DFT results

TiW (space group Cmmm), (010) surface, slab: large by the study of adsorption in BEEF-vdW (on RPBE's structures) → Bayesian error estimate σ for the adsorption energy of nitrogen (BEEF-vdW) 0.35 eV, Bayesian error estimate σ for the adsorption energy of oxygen (BEEF-vdW) 0.21 eV, BEEF-vdW ensemble uncertainty in the adsorption energy difference between N and O 0.30 eV
(101)-oriented Fe₃Al₂ surface (space group Fdd2, orthorhombic) by the study of adsorption in BEEF-vdW (on RPBE's structures) → Bayesian error estimate σ for the adsorption energy of nitrogen (BEEF-vdW) 0.33 eV